Calculations on Cd7Cu16S32Si8Zn (#8) (gap: HSE06, wavelength: 589, thickness: 500) with r²SCAN with independent particles and HSE06's gap yield a polarization-dependent absorption edge shift of 0.18 eV, an absorption coefficient at 589 nm of 0.00 per μm, a maximum theoretical power conversion efficiency (PCE) of a solar absorber layer 500 nm thick of 11.0 % and an ε_∞ (IPA) of 6.04.

With r²SCAN, we obtain for ThMn3Al2 (Cmmm) a formation energy per atom of -0.3 eV/atom.

Calculations on CsCuO (Cmcm) with HSE yield a calculated band-gap energy of 2.2 eV.

Calculations on Co3Os (#225) with r²SCAN yield a cell volume per atom of 12 Å3/atom.

Calculations on the (101) surface of MnPt (P4/mmm) with RPA, on RPBE's structures yield a ΔE_H* (RPA) of -0.42 eV.

Calculations on CaSi2B2O8 (P-1) with r²SCAN+rVV10 yield a magnetic moment per atom of 0.0 μB per atom.

With r²SCAN, we obtain for P at infinite dilution in CHfNb (#31) a solution enthalpy ΔH_sol of phosphorus of -1.23 eV, a ΔH_sol(P) at saturation of 1.72 eV and a relaxation volume of the P solute of 11.0 Å^3.

Calculations on the (320) surface plane of Hg2STe (#33) with r²SCAN+rVV10 yield an ionization potential (IP) of 5.4 eV.